[PBEsol] CuAlTiSe4 in I-4: shear modulus (VRH average) = 15.49 GPa, Young's modulus (Voigt–Reuss–Hill average) = 40.57 GPa, single-crystal elastic constant C11 = 48.05 GPa, single-crystal elastic constant C12 = 22.27 GPa, single-crystal elastic constant C13 = 31.81 GPa
[EAM (force field)] FeNi8Au2 in C2/m: shear modulus (VRH average) = 49.74 GPa, Young's modulus (Voigt–Reuss–Hill average) = 133.9 GPa, Poisson's ratio (Hill) = 0.346, polycrystalline longitudinal elastic wave velocity vl = 4.280 km/s, polycrystalline transverse sound velocity = 2.076 km/s, Debye temperature derived from elastic moduli = 303.1 K
[LDA] CsAsO2 in P3121 (remark: doubtful: the cell is unstable against strain in DFT): shear modulus (VRH average) = 11.56 GPa, Young's modulus (Voigt–Reuss–Hill average) = 30.60 GPa, single-crystal elastic constant C11 = 40.79 GPa, single-crystal elastic constant C12 = 33.15 GPa, single-crystal elastic constant C13 = 10.45 GPa, single-crystal elastic constant C33 = 69.66 GPa
[PET-OMat-S (machine-learned potential)] Hf2Mn3Ru in R-3m: shear modulus (VRH average) = 42.09 GPa, Young's modulus (Voigt–Reuss–Hill average) = 115.8 GPa, single-crystal elastic constant C11 = 191.7 GPa, single-crystal elastic constant C12 = 115.5 GPa, single-crystal elastic constant C13 = 144.6 GPa, single-crystal elastic constant C33 = 237.7 GPa
[PBEsol] Cs2Rb2HgSb2 in R-3m, fixed Cs2K2HgSb2 cell: shear modulus (VRH average) = 5.31 GPa, Young's modulus (Voigt–Reuss–Hill average) = 14.08 GPa, single-crystal elastic constant C11 = 21.07 GPa, single-crystal elastic constant C12 = 9.46 GPa, single-crystal elastic constant C13 = 7.61 GPa
[r2SCAN] Cs4RbAuO2Se in P4/mmm: shear modulus (VRH average) = 8.73 GPa, Young's modulus (Voigt–Reuss–Hill average) = 23.11 GPa, single-crystal elastic constant C11 = 38.25 GPa, single-crystal elastic constant C12 = 8.77 GPa, single-crystal elastic constant C13 = 13.11 GPa
[MACE-MPA-0+D3(BJ) (machine-learned potential)] Ti2SiGeO8 in I-4m2: shear modulus (VRH average) = 62.42 GPa, Young's modulus (Voigt–Reuss–Hill average) = 170.7 GPa, single-crystal elastic constant C11 = 347.8 GPa, single-crystal elastic constant C12 = 139.6 GPa, single-crystal elastic constant C13 = 143.7 GPa, single-crystal elastic constant C33 = 376.6 GPa
[PET-OMat-S (machine-learned potential)] MnFe5 in Amm2: shear modulus (VRH average) = 134.8 GPa, Young's modulus (Voigt–Reuss–Hill average) = 334.0 GPa, Poisson's ratio (Hill) = 0.239, polycrystalline longitudinal elastic wave velocity vl = 6.579 km/s, polycrystalline transverse sound velocity = 3.854 km/s, Debye temperature derived from elastic moduli = 586.8 K
[PET-MAD-S 1.6+D3(BJ) (machine-learned potential)] CdHg2ZnTe4 in P-4m2: shear modulus (VRH average) = 14.71 GPa, Young's modulus (Voigt–Reuss–Hill average) = 39.65 GPa, single-crystal elastic constant C11 = 66.64 GPa, single-crystal elastic constant C12 = 24.55 GPa, single-crystal elastic constant C13 = 38.11 GPa, single-crystal elastic constant C33 = 56.70 GPa
[EAM (force field)] FeCu2Au in R-3m: shear modulus (VRH average) = 30.14 GPa, Young's modulus (Voigt–Reuss–Hill average) = 83.84 GPa, single-crystal elastic constant C11 = 177.2 GPa, single-crystal elastic constant C12 = 103.1 GPa, single-crystal elastic constant C13 = 94.57 GPa, single-crystal elastic constant C33 = 217.9 GPa
[SevenNet-l3i5 (machine-learned potential)] SrSnN2O8 in C2/m: shear modulus (VRH average) = 28.95 GPa, Young's modulus (Voigt–Reuss–Hill average) = 76.92 GPa, Poisson's ratio (Hill) = 0.329, polycrystalline longitudinal elastic wave velocity vl = 5.328 km/s, polycrystalline transverse sound velocity = 2.693 km/s, Debye temperature derived from elastic moduli = 386.7 K
[MACE-MPA-0 (machine-learned potential)] Mn2CoAuSb2 in P-4m2: shear modulus (VRH average) = 36.38 GPa, Young's modulus (Voigt–Reuss–Hill average) = 97.31 GPa, single-crystal elastic constant C11 = 151.1 GPa, single-crystal elastic constant C12 = 64.37 GPa, single-crystal elastic constant C13 = 79.14 GPa, single-crystal elastic constant C33 = 150.0 GPa
[MEAM (force field)] MnFe5Ni2 in I4/mmm: shear modulus (VRH average) = 63.60 GPa, Young's modulus (Voigt–Reuss–Hill average) = 169.7 GPa, single-crystal elastic constant C11 = 209.5 GPa, single-crystal elastic constant C12 = 156.1 GPa, single-crystal elastic constant C13 = 150.5 GPa, single-crystal elastic constant C33 = 199.5 GPa
[r2SCAN] Sr3Hg2P4 in C2/m: shear modulus (VRH average) = 30.56 GPa, Young's modulus (Voigt–Reuss–Hill average) = 77.22 GPa, Poisson's ratio (Hill) = 0.263, polycrystalline longitudinal elastic wave velocity vl = 4.035 km/s, polycrystalline transverse sound velocity = 2.287 km/s, Debye temperature derived from elastic moduli = 259.4 K
[PET-OMat-S (machine-learned potential)] HgMg3Se3Te in P3m1: shear modulus (VRH average) = 13.53 GPa, Young's modulus (Voigt–Reuss–Hill average) = 36.54 GPa, single-crystal elastic constant C11 = 61.64 GPa, single-crystal elastic constant C12 = 32.86 GPa, single-crystal elastic constant C13 = 30.52 GPa, single-crystal elastic constant C33 = 55.08 GPa
[PBEsol] Pb2CdSnSe4 in R-3m: shear modulus (VRH average) = 24.79 GPa, Young's modulus (Voigt–Reuss–Hill average) = 65.15 GPa, single-crystal elastic constant C11 = 89.04 GPa, single-crystal elastic constant C12 = 41.36 GPa, single-crystal elastic constant C13 = 45.88 GPa, single-crystal elastic constant C33 = 81.34 GPa